| Compound | Space group | Case | Theory | Remark | Result | lab value |
|---|---|---|---|---|---|---|
| intermetallic Au4Ag3Al | #123 | - | r²SCAN+D4 | - | average DOS within approximately ±0.4 eV of the Fermi level 0.259 states/eV per atom | - |
| InGa5TeSe5 | - | V_Ga^{×} center (site 4 of 5) in a sheet, supercell of 36 atoms | r²SCAN+rVV10 | - | net spin magnetisation per cell 1 μ_B; highest spin magnetic moment among all atomic sites 0.170 μ_B | - |
| ordered Hf0.5Zr0.25Ti0.25PtS4 | #12 | - | PET-OMat-S+D3(BJ) (machine-learned potential) | - | modulus of rigidity (Hill average) 25.21 GPa; Hill Young's modulus EH 63.38 GPa; maximum zone-centre phonon frequency ω_max of the modelled cell 352.2 cm-1; VRH Poisson's ratio 0.257 | - |
| SrB2C2 | I4/mcm | (100) surface, 10.8 Å film | r²SCAN | - | ionization potential (IP) 4.56 eV | - |
| AgIn2 | Fm-3m | neutral N interstitial, 24-atom cell | HSE | - | average DOS within approximately ±0.4 eV of the Fermi level 0.326 states/eV per atom | - |
| niobium tungsten nickel germanide (Nb3WNi4Ge4) | #6 | - | GGA-PBEsol | - | average DOS within approximately ±0.4 eV of the Fermi level 0.572 states/eV per atom; alloy formation enthalpy from the Pnma parent compounds NbNiGe and WNiGe -5.875 meV per atom | - |
| MgFe6Ge4 | R-3m | (10-11) surface, 12.6 Å film | PBEsol+DMFT | - | largest long-lived d-shell local moment in the paramagnetic state 1.755 μ_B; largest instantaneous d-shell moment m_inst 2.277 μ_B | - |
| NaLi4NBr2 | #166 | (11-20) surface plane, d_slab = 9.5 Å | HSE | - | E_vac − E_CBM 1.85 eV | - |
| intermetallic NbCr2Mn3Ru6 | #12 | - | PBEsol+DMFT | - | largest long-lived d-shell local moment in the paramagnetic state 3.263 μ_B; largest instantaneous d-shell moment m_inst 3.507 μ_B | - |
| CoCu6Al | R-3m | (11-20) surface, 10.1 Å film | HISS | - | magnetic moment 0.23 μB/atom | - |
| ordered Ta0.5Nb0.5W0.5Mo0.5 | #35 | Ta_W^{×} center, supercell of 36 atoms | OFR2 | doubtful | average DOS within approximately ±0.4 eV of the Fermi level 0.746 states/eV per atom | - |
| titanium tin oxide (Ti2SnO6) | #162 | (10-11) surface plane, d_slab = 12.4 Å | r²SCAN+D3(BJ)-ATM | - | E_vac − E_CBM 4.85 eV | - |
| In2HgTe2 | P-1 | Pb substituting for In (next to 2 Hg and 4 Te), 1 in 12 | HSE | - | average DOS within approximately ±0.4 eV of the Fermi level 0.299 states/eV per atom | - |
| lithium cobalt germanide (LiCo6Ge6) | #191 | (10-11) surface plane, d_slab = 11.2 Å | GGA-PBEsol | - | surface energy 1.84 J/m² | - |
| lutetium scandium niobium oxide (LuScNb2O8) | #3 | - | GGA-PBEsol | - | ΔEf -3.21 eV per atom | - |
| CdSiP2 | I-42d | (110) surface, 10.0 Å film | HSE | - | computed direct gap Eg,dir 1.755 eV | bulk CdSiP2 (chalcopyrite, I-42d): smallest direct gap = 2.75 eV (300 K, A, B, C transitions unresolved, electroreflectance) |